DFT results

Calculations on rhombohedral Br1 F2 Na1 [R$\bar{3}$m] (at 10 GPa) with HSE yield a calculated E$_{g}$ (direct) of 2.576 eV and a direction-averaged hole mass m$_{h}$ (harmonic mean) of 0.864 m0.

With HSE, we obtain for triclinic Ag2 Al1 Ga1 Se6 Zn2 [P1] (-3% uniaxial strain along [010]) a calculated E$_{g}$ (direct) of 1.379 eV, a direction-averaged hole mass m$_{h}$ (harmonic mean) of 0.798 m0, a strain-induced change in total energy of 4.371 meV/atom and a stress along the uniaxial loading direction (positive for tension) of -1.855 GPa.

Calculations on CsHgCoH6 [P312] (at 3 GPa) with DD-RSH-CAM yield a calculated E$_{g}$ (direct) of 4.380 eV.

With DD-RSH-CAM, we obtain for rhombohedral Ba1 O3 Sn1 [R$\bar{3}$] (at 20 GPa) a calculated E$_{g}$ (direct) of 6.599 eV. When Ba1 O3 Sn1 (cubic perovskite, Pm-3m) at ambient pressure is measured, the smallest direct gap is 3.5 eV (approximate).

Calculations on trigonal Ga1 In2 S1 Se2 [P3m1] (at 1.5 GPa) with HSE06+D3 yield a calculated E$_{g}$ (direct) of 1.396 eV and a direction-averaged hole mass m$_{h}$ (harmonic mean) of 0.295 m0.

With TM, we obtain for Hf3PtSe8 [P-3m1] a calculated E$_{g}$ (direct) of 1.103 eV.

Calculations on tetragonal As1 K3 S4 [I$\bar{4}$2m] with r2SCANh yield a calculated E$_{g}$ (direct) of 3.359 eV.

Calculations on Cd2OSe [I-42d] (at 2 GPa) with HSE yield a calculated E$_{g}$ (direct) of 0.904 eV.

Calculations on triclinic B3 Cs1 S5 [P1] (+3% uniaxial strain along [100], other dimensions held) with HSE yield a calculated E$_{g}$ (direct) of 3.659 eV, a strain-induced change in total energy of 4.103 meV/atom and a stress along the uniaxial loading direction (positive for tension) of 1.738 GPa.

With B1WC, we obtain for orthorhombic Lu1 N1 O2 Zr1 [Imma] a calculated E$_{g}$ (direct) of 1.552 eV and a median optical transition energy of 7.421 eV.

With HSE, we obtain for tetragonal As1 B4 P3 [I$\bar{4}$2m] (-1% uniaxial strain along [001]) a calculated E$_{g}$ (direct) of 1.913 eV.

Calculations on trigonal P2 Se3 [P$\bar{3}$m1] (on the lattice of As2Se3) with r2SCAN0 yield a calculated E$_{g}$ (direct) of 1.621 eV.

Calculations on tetragonal Ba1 O6 Sn1 Ti1 Zr1 [P4mm] (-2.25% biaxial strain in the (001) plane) with r2SCANh yield a calculated E$_{g}$ (direct) of 3.360 eV.

Calculations on alpha-CF$_{4}$ (at 1 GPa) with DD-PBE0 yield a calculated E$_{g}$ (direct) of 17.28 eV.

Calculations on rorisite (CaFCl) [P4/nmm] (-2.4% biaxial strain in the (001) plane) with DD-r2SCANH yield a calculated E$_{g}$ (direct) of 9.364 eV.

Calculations on triclinic Cl10 H6 Pb4 Si4 [P$\bar{1}$] with LDA yield a calculated E$_{g}$ (direct) of 2.588 eV.